DFT results

At the DFT-r2SCAN level, CrMn2Rh9 (P4/mmm) shows a Cr 3d PDOS at EF (states/eV/Cr atom) of 0.83, a Mn 3d PDOS at EF (states/eV/Mn atom) of 0.44 and a Rh 4d PDOS at EF (states/eV/Rh atom) of 0.91.

According to DFT-r2SCAN, YZrCu (Cmcm) has an average partial charge on yttrium by Bader partitioning of 1.45 e, an average partial charge on zirconium by Bader partitioning of -0.24 e and an average partial charge on copper by Bader partitioning of -1.21 e.